Calculated properties

β-gallium(III) oxide, Ag_Ga
functional: r²SCAN, against HSE06's band edges
donor transition level below the conduction band minimum: 2.83 eV
acceptor CTL w.r.t. VBM: 2.64 eV
ionization energy of the deepest defect level, measured from the nearer band edge: 1.54 eV

kawazulite (Bi2Te2Se), Pd_i
functional: r²SCAN+rVV10, against HSE06's band edges
donor transition level below the conduction band minimum: 0.54 eV
ionization energy of the deepest defect level, measured from the nearer band edge: 0.16 eV

NdIO5 (C2/c, #15), V_O
functional: r²SCAN, against HSE06's band edges
remark: 4f levels left out
donor transition level below the conduction band minimum: 1.99 eV
ionization energy of the deepest defect level, measured from the nearer band edge: 1.07 eV

FeSi-type ruthenium monosilicide (P2_13, #198), F_i
functional: r²SCAN, against HSE06's band edges
donor transition level below the conduction band minimum: 0.12 eV
ionization energy of the deepest defect level, measured from the nearer band edge: 0.12 eV